DFT results

GGA-PBEsol predicts that SnGe$_{3}$Se$_{3}$Te [Cm, monoclinic] has a lowest optical phonon at the zone centre (negative if imaginary) of 38.81 cm⁻¹. GGA-PBEsol gives Ge substituting for As (next to 2 Nb and 4 Ta) in Ta3Nb2VAs3P3 [C2] (11.1% Ge) a computed gap between filled and empty levels of 0.000 eV. PET-MAD-S 1.6 (machine-learned potential) gives Sr$_{4}$CaZn [P4/mmm, tetragonal] a volume of 44 Å³/atom. PBE0 predicts that ReGe11N12O6 [P1] has a computed gap between filled and empty levels of 2.494 eV and a largest spin moment on one atom of 0.456 μB. HSE gives the (11$\bar{2}$0) surface plane of Mg$_{2}$CdZnSe$_{4}$ [P3m1, trigonal] (10.4 Å film) an ionization potential of 6.4 eV. HISS predicts that YInSe2 [R3m] has a volume of 29 Å³/atom. PET-OMAD-S (machine-learned potential) predicts that a neutral magnesium-on-hafnium antisite (Mg$_{\mathrm{Hf}}$) in Mg$_{3}$Hf$_{2}$TaN$_{6}$ [C2/m, monoclinic] (36-atom cell, from the pure elements) has a formation energy of 1.5 eV. rVV10 gives a neutral niobium vacancy defect (Vac$_{\mathrm{Nb}}$) (site 2 of 2) in Nb$_{2}$WMoSe$_{8}$ [P3m1, trigonal] (36-atom cell) a density of states within about 0.4 eV of the Fermi level of 0.410 states/eV per atom. GGA-PBEsol predicts that a neutral strontium vacancy defect (Vac$_{\mathrm{Sr}}$) (3-fold site) in orthorhombic Sr$_{2}$Si (24-atom cell, Sr-rich) has a formation energy of 2.5 eV. M08-SO gives a neutral strontium vacancy defect (Vac$_{\mathrm{Sr}}$) in Sr$_{2}$RuFeO$_{6}$ [C2/m, monoclinic] (40-atom cell) a computed widest gap near the Fermi level of 1.200 eV, a computed gap between filled and empty levels of 0.000 eV, a net spin moment of the cell of 30 μB and a largest spin moment on one atom of 4.341 μB. r²SCAN gives copper at the niobium position (Cu$_{\mathrm{Nb}}$) in Cr3Si-type Nb$_{3}$Pt (1 in 24) a lattice constant a of 5.155 Å, a mean distance from the doped site to its 14 nearest neighbours of 2.974 Å and a change in volume per atom of -0.944 %. SCAN+rVV10 gives a neutral molybdenum vacancy defect (Vac$_{\mathrm{Mo}}$) (site 3 of 3) in WMo$_{3}$S$_{3}$Te$_{5}$ [Pm, monoclinic] (24-atom cell, from the pure elements) (remark: doubtful: it includes the strain energy of another functional's geometry) a formation energy of 4.0 eV. GGA-PBEsol predicts that the (100) surface plane of Ca$_{2}$MgNi$_{2}$ [Immm, orthorhombic] (8.3 Å film) has a surface energy of 1.0 J/m2. r²SCAN+D3(BJ)-ATM predicts that zirconium at a substitutional site (Zr$_{\mathrm{Pd}}$) in face-centered cubic Pd (1 in 27) has a density of states within about 0.4 eV of the Fermi level of 1.403 states/eV per atom. HSE06+D3(BJ) predicts that a sheet of PtVSe4 [C2/m] (2 layers) (remark: doubtful: this k-mesh is coarse for a metal) has an ionization potential of 5.6 eV. GGA-PBEsol gives AgGaS$_{2}$ [Fdd2, orthorhombic] (remark: doubtful: it relaxed to a cell whose proportions differ from the given one's by over 8%) a computed band gap of 1.0 eV. In experiments on AgGaS2 (chalcopyrite, I-42d), the band gap is 2.76 eV.